gaseous Nb(iPr)F4 (name: tetrafluoro(isopropyl)niobium) was studied in PBE0-D3(BJ)//ωB97X-D3(BJ) (remark: not checked against measurements), where its IP_vert equals 10.08 eV, its adiabatic IP equals 8.85 eV, its vertical electron affinity equals 0.93 eV, its electron affinity (adiabatic) equals 1.51 eV and its E(neutral) − E(anion) at the anion's equilibrium geometry equals 2.07 eV.
gaseous NbCl4(NEtMe) (name: tetrachloro(ethylmethylamido)niobium) was studied in ωB97M-V//ωB97X-D3(BJ) (remark: not checked against measurements), where its IP_vert equals 9.70 eV, its vertical electron affinity equals 2.38 eV, its electron affinity (adiabatic) equals 2.78 eV and its E(neutral) − E(anion) at the anion's equilibrium geometry equals 3.09 eV.